Simulation summary

r²SCAN predicts that Rh9Ta2Zr (No. 164) (-1% uniaxial strain along [11-20]) has a lattice constant a of 5.493 Å, a lattice constant c of 6.742 Å, a density of 13.09 g/cm³, a mean distance to the nearest neighbour of 2.707 Å, a shortest distance from Ta to its first shell of neighbours of 2.720 Å and a longest distance from Ta to its first shell of neighbours of 2.747 Å.